First-principles data

Task: estimate the r2SCAN+D3(BJ)-ATM result for a (11-20)-oriented KPF6 surface (R-3, rhombohedral) (3.7 Å thick layer).
Answer: E_surf 0.19 J m⁻²

Task: estimate the r2SCAN+D3(BJ) result for a (001)-oriented zeta-Fe2N-type CV2 surface (12.5 Å thick layer).
Answer: E_surf 3.86 J m⁻²

Task: estimate the PET-OMAD-S (machine-learned potential) result for the (11-20) surface of HgZn3Se4 (P3m1) (6.1 Å film).
Answer: E_surf 0.28 J m⁻²

Q: What does r2SCAN meta-GGA give for a (10-10)-oriented GaF3 surface (R-3c, rhombohedral) (7.2 Å thick layer) (remark: doubtful: two programs disagree under PBEsol)?
A: The E_surf is 0.89 J m⁻².

Task: estimate the DFT-LDA result for a (010)-oriented GaIn2Sb3 surface (Imm2, orthorhombic) (6.8 Å thick layer) (remark: doubtful: it includes the strain energy of another functional's geometry).
Answer: E_surf 0.61 J m⁻²

Task: estimate the r2SCAN+D3(BJ)-ATM result for a (10-10)-oriented In2ScN3 surface (P-3m1, trigonal) (8.5 Å thick layer).
Answer: E_surf 2.97 J m⁻²

Task: estimate the r2SCAN meta-GGA result for a (110)-oriented Bi2In2Au3 surface (C2/m, monoclinic) (4.1 Å thick layer) (remark: doubtful: the cells may differ in a second way, such as a distortion that only some of them made, so their differences needn't come from the stated change).
Answer: E_surf 0.58 J m⁻²

Task: estimate the r2SCAN meta-GGA result for a (100)-oriented Al2Ni2Y surface (I4/mmm, tetragonal) (7.9 Å thick layer).
Answer: E_surf 1.65 J m⁻²

Q: What does GAM give for a (110)-oriented Fr2Se surface (Fm-3m, cubic) (8.9 Å thick layer)?
A: The E_surf is 0.17 J m⁻².

Task: estimate the DFT (PBEsol) result for a (110)-oriented Ni2FeMn surface (Pmmm, orthorhombic) (4.0 Å thick layer) (remark: not the ground state; doubtful: the cells may differ in a second way, such as a distortion that only some of them made, so their differences needn't come from the stated change).
Answer: E_surf 2.37 J m⁻²

Task: estimate the MACE-MPA-0 (machine-learned potential) result for a (110)-oriented NbYBa2O6 surface (Fm-3m, cubic) (11.9 Å thick layer).
Answer: E_surf 1.21 J m⁻²

Task: estimate the EAM (force field) result for a (010)-oriented PdTa4 surface (Fmmm, orthorhombic) (9.0 Å thick layer).
Answer: E_surf 1.84 J m⁻²

Task: estimate the PET-OMat-S (machine-learned potential) result for a (010)-oriented Al2CaO4 surface (P21/m, monoclinic) (3.8 Å thick layer).
Answer: E_surf 0.84 J m⁻²

Task: estimate the r2SCAN meta-GGA result for the (010) surface of La2PdCu (Amm2) (3.9 Å film).
Answer: E_surf 0.96 J m⁻²

Task: estimate the DFT (PBEsol) result for a (010)-oriented PbInBa2P surface (P21/m, monoclinic) (7.1 Å thick layer).
Answer: E_surf 0.61 J m⁻²

Task: estimate the r2SCAN+SOC result for a (10-10)-oriented Ag3Pd2Mg3 surface (P-62m, hexagonal) (12.6 Å thick layer) (remark: doubtful: it includes the strain energy of another functional's geometry).
Answer: E_surf 1.26 J m⁻²

Q: What does HSE06 hybrid DFT give for a (010)-oriented AgBaSbSe3 surface (P21/m, monoclinic) (8.5 Å thick layer) (remark: doubtful: it includes the strain energy of another functional's geometry)?
A: The E_surf is 0.33 J m⁻².

Task: estimate the vdW-DF result for a (110)-oriented cubic Li2S surface (16.0 Å thick layer) (remark: doubtful: it includes the strain energy of another functional's geometry).
Answer: E_surf 0.67 J m⁻²

Task: estimate the MS-PBEl result for the (11-20) surface of SrHOBr (P63mc) (6.2 Å film) (remark: doubtful: it includes the strain energy of another functional's geometry).
Answer: E_surf 0.32 J m⁻²

Q: What does DFT (PBEsol) give for a (110)-oriented Cu2LiSi surface (Fm-3m, cubic) (8.0 Å thick layer)?
A: The E_surf is 1.19 J m⁻².

Q: What does r2SCAN+rVV10 give for a (110)-oriented half-Heusler NiTiGe surface (9.9 Å thick layer)?
A: The E_surf is 2.64 J m⁻².

Task: estimate the DFT (PBEsol) result for a (100)-oriented Ti2HfScSb2 surface (I4mm, tetragonal) (3.9 Å thick layer).
Answer: E_surf 1.71 J m⁻²

Q: What does HSE06 hybrid DFT give for a (10-10)-oriented Zn3Rh2IrZr3 surface (P-62m, hexagonal) (12.6 Å thick layer) (remark: doubtful: it includes the strain energy of another functional's geometry)?
A: The E_surf is 1.85 J m⁻².

Task: estimate the DFT (PBEsol) result for a (001)-oriented Rh2Ta surface (Cmcm, orthorhombic) (9.7 Å thick layer).
Answer: E_surf 2.83 J m⁻²

Task: estimate the r2SCAN meta-GGA result for a (100)-oriented IrCeGe3 surface (I4mm, tetragonal) (4.4 Å thick layer) (remark: doubtful: it includes the strain energy of another functional's geometry).
Answer: E_surf 1.08 J m⁻²

Q: What does PBEsol+U give for a (100)-oriented CrInScF6 surface (C2, monoclinic) (8.7 Å thick layer) (remark: doubtful: it includes the strain energy of another functional's geometry)?
A: The E_surf is 0.47 J m⁻².

Q: What does vdW-DF-cx give for the (010) surface of Sr2SiO4 (Fddd) (7.6 Å film) (remark: doubtful: it includes the strain energy of another functional's geometry)?
A: The E_surf is 1.48 J m⁻².

Q: What does r2SCAN+D3(BJ)-ATM give for a (100)-oriented Al2Ag2La surface (P4/nmm, tetragonal) (8.8 Å thick layer)?
A: The E_surf is 1.31 J m⁻².

Task: estimate the HSE06 hybrid DFT result for the (110) surface of Ta2SnO6 (C2/m) (10.6 Å film) (remark: doubtful: the cells may differ in a second way, such as a distortion that only some of them made, so their differences needn't come from the stated change).
Answer: E_surf 0.51 J m⁻²

Q: What does DFT-LDA give for a (111)-oriented Co surface (Fm-3m, cubic) (6.0 Å thick layer)?
A: The E_surf is 2.75 J m⁻².
Experiment gives Co (Fm-3m) a mean surface energy of 2.282 J/m² (high temperature, near melting point).

Task: estimate the r2SCAN meta-GGA result for a (110)-oriented Zr4N surface (Cmce, orthorhombic) (5.6 Å thick layer).
Answer: E_surf 2.23 J m⁻²

Q: What does r2SCAN meta-GGA give for a (110)-oriented ordered Zr0.8Ti0.2C surface (I4/mmm, tetragonal) (9.2 Å thick layer)?
A: The E_surf is 1.64 J m⁻².